[r2SCAN+rVV10] amorphous GeS₂ network, reaction S-S + H2O → S-OH + H-S of one molecule with one S-S bond, at one 2.05 Å bond picked for a low product, with the attacked S bonded to 2 S, and the leaving S to 1 S and 1 Ge at an angle of 98° to the bond (remark: this method missed its lab check on reaction energies; a learned potential made the glass): free energy of reaction (each gas at 1 bar, 25 °C) = 0.99 eV, free energy of reaction (each gas at 1 bar, 400 °C) = 1.54 eV, free energy of reaction (each gas at 1 bar, 900 °C) = 2.22 eV
[r2SCAN+rVV10] amorphous SiO2 of low density, reaction Si-O + H2 → Si-H + H-O of one molecule with one Si-O bond, at one 1.62 Å bond picked for a low transition state, with the attacked Si bonded to 4 O, and the leaving O to 2 Si at an angle of 129° to the bond (remark: this method missed its lab check on reaction energies; the glass is a bond-switching model): free energy of reaction (each gas at 1 bar, 25 °C) = 1.94 eV, free energy of reaction (each gas at 1 bar, 400 °C) = 2.41 eV, free energy of reaction (each gas at 1 bar, 900 °C) = 3.03 eV
[r2SCAN+rVV10] P2O5-SiO2 glass with an atomic ratio Si:P of 8:1 (model composition Si₃₂P₄O₇₄), reaction Si-O + H2S → Si-SH + H-O of one molecule with one Si-O bond, at one 1.63 Å bond picked for a low product, with the attacked Si bonded to 4 O, and the leaving O to 2 Si at an angle of 137° to the bond (remark: this method missed its lab check on reaction energies; the glass is a bond-switching model): free energy of reaction (each gas at 1 bar, 25 °C) = 0.67 eV, free energy of reaction (each gas at 1 bar, 400 °C) = 1.26 eV, free energy of reaction (each gas at 1 bar, 900 °C) = 1.99 eV
[r2SCAN+rVV10] amorphous InGaZnO₄ network, reaction Zn-O + CH3OH → Zn-OCH3 + H-O of one molecule with one Zn-O bond, at one 1.97 Å bond picked for a low transition state, with the attacked Zn bonded to 4 O, and the leaving O to 2 Zn and 2 In at angles of 84°, 113° and 166° to the bond (remark: this method missed its lab check on reaction energies; a learned potential made the glass; other bonds change too; the search is unsure in glasses with a metal): free energy of reaction (each gas at 1 bar, 25 °C) = 1.10 eV, free energy of reaction (each gas at 1 bar, 400 °C) = 1.86 eV, free energy of reaction (each gas at 1 bar, 900 °C) = 2.84 eV
[r2SCAN+rVV10] amorphous As₂Se₃ network, reaction As-As + HF → As-F + H-As of one molecule with one As-As bond, at one 2.46 Å bond picked as typical, with the attacked As bonded to 2 Se and 1 As, and the leaving As to 2 Se and 1 As at angles of 88° and 105° to the bond (remark: this method missed its lab check on reaction energies; a learned potential made the glass): free energy of reaction (each gas at 1 bar, 25 °C) = 0.84 eV, free energy of reaction (each gas at 1 bar, 400 °C) = 1.36 eV, free energy of reaction (each gas at 1 bar, 900 °C) = 2.02 eV
[r2SCAN+rVV10] amorphous SrTiO₃ network, reaction Ti-O + NH3 → Ti-NH2 + H-O of one molecule with one Ti-O bond, at one 1.98 Å bond picked for a low transition state and for a low product, with the attacked Ti bonded to 5 O, and the leaving O to 3 Ti and 1 Sr at angles of 96°, 107° and 156° to the bond (remark: this method missed its lab check on reaction energies; a learned potential made the glass; other bonds change too; the search is unsure in glasses with a metal; the attacked bond doesn't fully break): free energy of reaction (each gas at 1 bar, 25 °C) = 0.48 eV, free energy of reaction (each gas at 1 bar, 400 °C) = 1.12 eV, free energy of reaction (each gas at 1 bar, 900 °C) = 1.92 eV
[r2SCAN+rVV10] Si-rich hydrogenated amorphous silicon nitride (a-SiN:H, 13 at.% H, Si₅₂N₅₆H₁₆ supercell), reaction Si-N + HCl → Si-Cl + H-N of one molecule with one Si-N bond, at one 1.76 Å bond picked for a low transition state, with the attacked Si bonded to 3 N and 1 Si, and the leaving N to 3 Si at angles of 106° and 117° to the bond (remark: this method missed its lab check on reaction energies; the glass is a bond-switching model; the attacked bond doesn't fully break): free energy of reaction (each gas at 1 bar, 25 °C) = 0.22 eV, free energy of reaction (each gas at 1 bar, 400 °C) = 0.82 eV, free energy of reaction (each gas at 1 bar, 900 °C) = 1.58 eV
[r2SCAN+rVV10] amorphous La₂O₃ network, reaction La-O + H2 → La-H + H-O of one molecule with one La-O bond, at one 2.39 Å bond picked for a low transition state and for a low product, with the attacked La bonded to 6 O, and the leaving O to 3 La at angles of 105° and 106° to the bond (remark: this method missed its lab check on reaction energies; a learned potential made the glass; other bonds change too; the search is unsure in glasses with a metal; the attacked bond doesn't fully break): free energy of reaction (each gas at 1 bar, 25 °C) = -0.33 eV, free energy of reaction (each gas at 1 bar, 400 °C) = 0.16 eV, free energy of reaction (each gas at 1 bar, 900 °C) = 0.81 eV
[r2SCAN+rVV10] amorphous TiSi₂O₆ network, reaction Si-O + NH3 → Si-NH2 + H-O of one molecule with one Si-O bond, at one 1.61 Å bond picked as typical, with the attacked Si bonded to 4 O, and the leaving O to 2 Si at an angle of 134° to the bond (remark: this method missed its lab check on reaction energies; a learned potential made the glass; other bonds change too; the search is unsure in glasses with a metal; the attacked bond doesn't fully break; counted from a lower form of the glass): free energy of reaction (each gas at 1 bar, 25 °C) = 1.46 eV, free energy of reaction (each gas at 1 bar, 400 °C) = 2.11 eV, free energy of reaction (each gas at 1 bar, 900 °C) = 2.93 eV
[r2SCAN+rVV10] amorphous MgSiO₃ network, reaction Mg-O + NH3 → Mg-NH2 + H-O of one molecule with one Mg-O bond, at one 1.97 Å bond picked for a low transition state, with the attacked Mg bonded to 4 O, and the leaving O to 1 Si and 2 Mg at angles of 91° and 141° to the bond (remark: this method missed its lab check on reaction energies; a learned potential made the glass; other bonds change too; the search is unsure in glasses with a metal; the attacked bond doesn't fully break): free energy of reaction (each gas at 1 bar, 25 °C) = 0.31 eV, free energy of reaction (each gas at 1 bar, 400 °C) = 0.93 eV, free energy of reaction (each gas at 1 bar, 900 °C) = 1.70 eV
[r2SCAN+rVV10] amorphous Ta₃N₅ network, reaction Ta-N + HCl → Ta-Cl + H-N of one molecule with one Ta-N bond, at one 2.12 Å bond picked as typical, with the attacked Ta bonded to 6 N, and the leaving N to 4 Ta at angles of 88°, 99° and 171° to the bond (remark: this method missed its lab check on reaction energies; a learned potential made the glass; other bonds change too; the search is unsure in glasses with a metal; the molecule splits at another bond first; the attacked bond doesn't fully break): free energy of reaction (each gas at 1 bar, 25 °C) = 2.08 eV, free energy of reaction (each gas at 1 bar, 400 °C) = 2.72 eV, free energy of reaction (each gas at 1 bar, 900 °C) = 3.54 eV